Formula, Symmetry, System, Method, Wire-grid extinction ratio at 193 nm [dB], Wire-grid transmittance at 193 nm [%]
TlBa2RuO6, C2/m, -, "Meep, on r²SCAN with the gap of HSE06", 19.5, 30
ordered Ba0.75Ca0.25Si2, "R32, rhombohedral", "gap: own, wavelength: 193, period: 100, width: 30, height: 150", "Meep, on r²SCAN", 11.5, 28
Bi4SeS2, "R-3m, rhombohedral", -, "Meep, on r²SCAN+rVV10", 4.5, 19
CrAlCa2O5, "Ima2, orthorhombic", -, "Meep, on r²SCAN with the gap of HSE06", 5.7, 69
Tb3As2S, "C2/m, monoclinic", -, "Meep, on r²SCAN+rVV10", 26.0, 29
Ni2CaGe2, "I4/mmm, tetragonal", -, "Meep, on r²SCAN+rVV10", 22.1, 28
ZnTi4N2, "Cmcm, orthorhombic", -, "Meep, on r²SCAN", 23.0, 28
Ti4O, Pmmm, -, "Meep, on r²SCAN", 8.1, 24
ferrous pseudobrookite (iron dititanate), -, "gap: HSE06, wavelength: 193, period: 100, width: 30, height: 100", "Meep, on r²SCAN+U with the gap of HSE06", 24.7, 43
In2Cu2La, "P4/nmm, tetragonal", -, "Meep, on r²SCAN+rVV10", 13.1, 28
Ca5Ge2Bi, I4/mcm, -, "Meep, on r²SCAN", 10.7, 24
LiBa2CuN2, P42/mnm, -, "Meep, on r²SCAN+rVV10", 18.6, 28
Ru9Pa3B2, "P-3m1, trigonal", -, "Meep, on r²SCAN", 20.2, 36
ordered CdGe0.5Si0.5P2, "I-4, tetragonal", -, "Meep, on r²SCAN with the gap of HSE06", 22.7, 34
Bi2Nd3Se, "P-3m1, trigonal", -, "Meep, on r²SCAN+rVV10", 20.3, 30
Ca2Cu2Ga, Immm, -, "Meep, on r²SCAN", 7.1, 20
Sc3VO6, R-3, "gap: G0W0, wavelength: 193, period: 100, width: 30, height: 150", "Meep, on r²SCAN+U with the gap of VASP's G₀W₀@r²SCAN", 16.0, 18
barium pyrovanadate (Ba2V2O7), "P-1, triclinic", -, "Meep, on r²SCAN with the gap of HSE06", 23.9, 34
CsCl-type AlSc, -, -, "Meep, on r²SCAN", 22.2, 36
NiBiTe, "Pmn2_1, orthorhombic", -, "Meep, on r²SCAN+rVV10", 14.1, 27
Bi2GeTe4, R-3m, -, "Meep, on r²SCAN with the gap of HSE06", 8.4, 21
Nb4TaC4, "I4/m, tetragonal", -, "Meep, on r²SCAN+rVV10", 26.0, 30
AlGeSe, "R-3m, rhombohedral", "gap: G0W0, wavelength: 193, period: 100, width: 30, height: 150", "Meep, on r²SCAN with the gap of G₀W₀@r²SCAN", 24.2, 35
Tl2CuBr4, P4/mmm, "gap: own, wavelength: 193, period: 100, width: 30, height: 150", "Meep, on r²SCAN", 22.0, 28
MnSn2O6, Pbcn, "gap: HSE06, wavelength: 193, period: 100, width: 30, height: 150", "Meep, on r²SCAN+U with the gap of HSE06", 28.6, 29
bismuth(III) sulfate (Bi2(SO4)3), "C2/c, monoclinic", -, "Meep, on r²SCAN with the gap of HSE06", 13.3, 44
pyrochlore Lu2V2O7, Fd-3m, -, "Meep, on r²SCAN+U with the gap of HSE06", 21.9, 36
GaGeO3, "P-31m, trigonal", -, "Meep, on r²SCAN with the gap of HSE06", 12.5, 49